First-principles data

At the r2SCAN+U fit to orders level, BaNiOF2 in P4/mmm shows a magnon bandwidth from energy mapping of 87 meV, a Curie-Weiss temperature from energy mapping of -378 K, a spin-wave speed c from a spin model fitted to the energies of magnetic orderings of 32.2 km/s and a mean-field T_N from exchange constants fitted to magnetic orderings of 337 K.
According to r2SCAN, Ac2Cu2O5 in Pbam has a calculated minimum direct band gap of 0.97 eV.
At the r2SCAN+U level, F6 Fe1 Na1 Ni1 in R3, #146 shows a magnetic moment per atom of 0.3 μ_B/atom.
According to r2SCAN+U, Fe1 Li1 Ni1 O8 V2 in P1, #1 has a magnetic moment per atom of 0.0 μ_B/atom.
At the r2SCAN+rVV10 level, Cu1 F2 H2 Ni1 O2 in P2₁, #4 shows a calculated bandgap energy of 1.4 eV.
According to PBE, Ba2 Cs1 I1 O6 in P4/nmm, #129 has a calculated bandgap energy of 2.6 eV.
At the r2SCAN level, Au2 O2 Pb1 in C2/c, #15 shows a shear modulus G of 18 GPa and a modulus of elasticity of 50 GPa.
At the HSE06 level, vacancy-ordered double perovskite rubidium hexachloroplumbate(IV) shows a calculated minimum direct band gap of 2.66 eV, a ρ_calc of 3.44 g/cm³ and a formation energy ΔE_cp relative to the most competing phases of -38 meV atom⁻¹.
According to HSE06, Ge1 Pt1 Th1 in P6₃mc, #186 has a ρ_calc of 12.81 g/cm³.
According to r2SCAN, Cs1 K1 O14 Pa2 Si4 in Amm2, #38 has a ρ_calc of 4.28 g/cm³, a formation energy ΔE_cp relative to the most competing phases of -19 meV atom⁻¹ and a cohesive energy per atom of 6.51 eV/atom.
According to r2SCAN, tetragonal CsAuBr3 perovskite in I4/mmm has a mean atomic volume of 35 Å³ per atom.
At the r2SCAN level, LiLu3Co2C3 in Cccm shows a calculated bandgap energy of 0.0 eV.
According to r2SCAN, Cs2 F4 Ni1 in I4/mmm, #139 has a magnetic moment per atom of 0.0 μ_B/atom.
At the r2SCAN+rVV10 level, barium manganese arsenide in I4/mmm, #139 shows a magnetic moment per atom of 0.0 μ_B/atom.
According to r2SCAN, Ge2 Mn3 Na3 Te8 in R3̄m, #166 has a mean atomic volume of 29 Å³ per atom.
According to r2SCAN+rVV10, cubic cesium trichlorogermanate in Pm3̄m, #221 has a magnetic moment per atom of 0.0 μ_B/atom.
According to r2SCAN, B2 PdZn in Pm3̄m, #221 has a heat of formation of -0.6 eV/atom.
At the r2SCAN level, copper(II) hydroxyfluoride in Pna2₁, #33 shows a largest altermagnetic band splitting of 0.21 eV, an avg. altermagnetic splitting ΔE_avg of 0.032 eV and a stabilization energy of the best altermagnetic state over the best non-altermagnetic state of 1.3 meV per magnetic atom.
At the r2SCAN level, Ba1 Cu1 N1 in P4₂/mmc, #131 shows a ρ_calc of 6.08 g/cm³, a formation energy ΔE_cp relative to the most competing phases of 99 meV atom⁻¹ and a total density of states (TDOS) at E_F of 0.14 per eV per atom.
At the r2SCAN+rVV10 level, B2 Cs2 Cu1 O5 in Cc, #9 shows a maximum on-site magnetic moment of 0.68 μ_B, a magnetization of 0.00 T and a FM stabilisation energy against the most favourable competing order of -2 meV per magnetic atom.
According to r2SCAN+rVV10, TiMn5Cu3Sn in Cm has a magnetic moment per atom of 0.0 μ_B/atom.
At the r2SCAN level, O4 Pb1 Tl1 V1 in Ama2, #40 shows a shear modulus G of 15.5 GPa and a modulus of elasticity of 40 GPa.
At the PBEsol+U+V level, Fe1 O3 Zn2 in Cmc2₁, #36 (element: Fe) shows an average U value from linear response theory of 6.93 eV, a metal–ligand Hubbard ⟨V⟩ (LR) of 1.09 eV and a d-state share of the valence band edge calculated with PBEsol+U+V of 26 %.
According to r2SCAN, SrCo2H6 in P63/mcm has a mean atomic volume of 9 Å³ per atom.